DFT results

Q: What does r2SCAN give for orthorhombic Hf2N2Te in Immm?
A: The incompressibility is 124 GPa.